Simulation summary

PBEsol run on Au (Fm-3m), Fe on Au's site finished: local magnetic moment of the Fe defect atom along the cell's = 3.08 μB
PBEsol run on Al2Cu (I4/mcm, No. 140), Fe_Cu (remark: it's magnetic in only some functionals) finished: local magnetic moment of the Fe defect atom along the cell's = 0.00 μB
RPBE run on ScAl3 (Pm-3m, No. 221), Fe_Al finished: local magnetic moment of the Fe defect atom along the cell's = 2.17 μB
RPBE run on AlRu (Pm-3m, No. 221), Fe_Al finished: local magnetic moment of the Fe defect atom along the cell's = 2.51 μB
PBEsol run on Nb (Im-3m, No. 229), Fe_Nb (remark: it's magnetic in only some functionals) finished: local magnetic moment of the Fe defect atom along the cell's = 0.00 μB